Formula & Symmetry & System & Theory & Strain-induced change in total energy [meV atom⁻¹] & Direction-averaged in-plane stress σip (positive for tension) [GPa] \\
\hline
Fe2ScIn3S8 & R-3m & +1.5% biaxial strain in the (0001) plane & SevenNet-l3i5 (machine-learned potential) & 2.972 & 1.468 \\